Computed values

HSE predicts that CoB (P63/mmc) (on the lattice of PtB) has a D(E) averaged from about 0.2 eV below to about 0.2 eV above EF of 0.229 states/eV per atom, an electron spin polarization in an energy window around EF of 8.86 % and a largest local magnetic moment (spin contribution) of 2.027 Bohr magnetons.
r2SCAN-L predicts that CuSiP2 (P-4m2) has a D(E) averaged from about 0.2 eV below to about 0.2 eV above EF of 0.359 states/eV per atom and a mean carrier speed at the Fermi energy of 4.574 10⁵ m/s.
optB88-vdW predicts that TiSn2Te6 (R-3, rhombohedral) has a D(E) averaged from about 0.2 eV below to about 0.2 eV above EF of 0.787 states/eV per atom.
GGA-PBEsol gives ordered Mo0.5W1.5Ta (P4/mmm, tetragonal) a D(E) averaged from about 0.2 eV below to about 0.2 eV above EF of 0.415 states/eV per atom, a polycrystalline shear modulus in the Voigt-Reuss-Hill approximation of 121.0 GPa, a polycrystalline Young's modulus (Hill) of 317.2 GPa, an elastic stiffness coefficient c11 of 466.0 GPa, an elastic stiffness coefficient c12 of 186.0 GPa and an elastic stiffness coefficient c13 of 184.2 GPa.
r2SCAN+SOC predicts that TaLuN2 (P63/mmc, hexagonal) has a D(E) averaged from about 0.2 eV below to about 0.2 eV above EF of 0.013 states/eV per atom.
r²SCAN predicts that Pt3Ru (I4/mmm, tetragonal) has a D(E) averaged from about 0.2 eV below to about 0.2 eV above EF of 1.253 states/eV per atom, a mean carrier speed at the Fermi energy of 3.771 10⁵ m/s, a free-carrier plasma energy averaged over all directions of 6.402 eV, a ħω_p,ab of 7.112 eV, a c-axis Drude plasma frequency of 4.670 eV and a ρ0λ averaged over transport directions of 5.958 10⁻¹⁶ Ω m².
HSEsol+SOC gives PtAl7 (P2/m) a D(E) averaged from about 0.2 eV below to about 0.2 eV above EF of 0.256 states/eV per atom.
GGA-PBEsol predicts that Cu2Ru3Mo (P4/mmm, tetragonal) has a D(E) averaged from about 0.2 eV below to about 0.2 eV above EF of 1.350 states/eV per atom, a polycrystalline shear modulus in the Voigt-Reuss-Hill approximation of 88.21 GPa, a polycrystalline Young's modulus (Hill) of 236.9 GPa, an elastic stiffness coefficient c11 of 367.2 GPa, an elastic stiffness coefficient c12 of 190.5 GPa and an elastic stiffness coefficient c13 of 227.5 GPa.
GGA-PBEsol gives MoFe2GaN (P4/mmm) a D(E) averaged from about 0.2 eV below to about 0.2 eV above EF of 0.566 states/eV per atom, an electron spin polarization in an energy window around EF of -36.23 %, a polycrystalline shear modulus in the Voigt-Reuss-Hill approximation of 120.2 GPa, a polycrystalline Young's modulus (Hill) of 306.3 GPa, an elastic stiffness coefficient c11 of 408.2 GPa and an elastic stiffness coefficient c12 of 136.9 GPa.
LDA (VWN) predicts that Ir6RuTi (P4/mmm, tetragonal) has a D(E) averaged from about 0.2 eV below to about 0.2 eV above EF of 0.844 states/eV per atom.
GGA-PBEsol predicts that RhZnF6 (R-3, rhombohedral) (+2.4% (0001) biaxial strain) has a D(E) averaged from about 0.2 eV below to about 0.2 eV above EF of 0.847 states/eV per atom, an electron spin polarization in an energy window around EF of -95.48 %, a largest local magnetic moment (spin contribution) of 0.574 Bohr magnetons, an energy difference ΔE with respect to the unstrained lattice of 1.666 meV per atom and a half-trace of the in-plane stress tensor (compression negative) of 0.829 GPa.
r2SCAN-L gives RhCoScSi2 (I-4m2, tetragonal) a D(E) averaged from about 0.2 eV below to about 0.2 eV above EF of 0.474 states/eV per atom.
r²SCAN gives Ta2VMo (Fm-3m) a D(E) averaged from about 0.2 eV below to about 0.2 eV above EF of 1.246 states/eV per atom and a mean carrier speed at the Fermi energy of 5.011 10⁵ m/s.
r²SCAN gives Mo5WN3 (P3m1, trigonal) a D(E) averaged from about 0.2 eV below to about 0.2 eV above EF of 0.525 states/eV per atom.
GGA-PBEsol gives BiNbHf2 (P4/mmm, tetragonal) a D(E) averaged from about 0.2 eV below to about 0.2 eV above EF of 0.623 states/eV per atom, a mean carrier speed at the Fermi energy of 4.515 10⁵ m/s, a polycrystalline shear modulus in the Voigt-Reuss-Hill approximation of 64.36 GPa, a polycrystalline Young's modulus (Hill) of 164.9 GPa, an elastic stiffness coefficient c11 of 203.2 GPa and an elastic stiffness coefficient c12 of 99.88 GPa.
r²SCAN gives Cu3Mg2S4Te (R3m, rhombohedral) a D(E) averaged from about 0.2 eV below to about 0.2 eV above EF of 0.642 states/eV per atom.
vdW-DF-cx gives La2AlSi2 (Immm) a D(E) averaged from about 0.2 eV below to about 0.2 eV above EF of 0.762 states/eV per atom.
r²SCAN gives Zn2AuY2Tb (P-3m1, trigonal) a D(E) averaged from about 0.2 eV below to about 0.2 eV above EF of 1.246 states/eV per atom, an electron spin polarization in an energy window around EF of -45.91 % and a largest local magnetic moment (spin contribution) of 5.819 Bohr magnetons.
r²SCAN predicts that V5Si (Cmmm, orthorhombic) (under 4.5 GPa) has a D(E) averaged from about 0.2 eV below to about 0.2 eV above EF of 0.829 states/eV per atom.
WC gives Ru2WMg (P4/mmm, tetragonal) a D(E) averaged from about 0.2 eV below to about 0.2 eV above EF of 0.378 states/eV per atom and a mean carrier speed at the Fermi energy of 4.167 10⁵ m/s.
rVV10 predicts that LaCa2N2 (R-3m, rhombohedral) has a D(E) averaged from about 0.2 eV below to about 0.2 eV above EF of 0.194 states/eV per atom, a polycrystalline shear modulus in the Voigt-Reuss-Hill approximation of 17.37 GPa, a polycrystalline Young's modulus (Hill) of 46.48 GPa, an elastic stiffness coefficient c11 of 130.2 GPa, an elastic stiffness coefficient c12 of 38.20 GPa and an elastic stiffness coefficient c13 of 13.10 GPa.
LDA gives V3S2 (I4/mmm, tetragonal) a D(E) averaged from about 0.2 eV below to about 0.2 eV above EF of 0.699 states/eV per atom.
HSE gives Zn2Ni3CdMg2 (Immm, orthorhombic) (fixed Mg2CdPd3Zn2 cell) a D(E) averaged from about 0.2 eV below to about 0.2 eV above EF of 0.245 states/eV per atom.
mBEEF gives AlB4N4P (R3m, rhombohedral) (under +2.4% shear between [11-20] and [1-100]) a D(E) averaged from about 0.2 eV below to about 0.2 eV above EF of 0.013 states/eV per atom.